Calculated properties

Calculations on the Au2LaCa2 (100) surface [#127] (11.8 Å thick film) with HISS yield a calculated energy band gap of 0.00 eV.
With DFT-HSE06, we obtain for the SnLaMg (100) surface [#139] (9.1 Å thick film) a calculated energy band gap of 0.00 eV.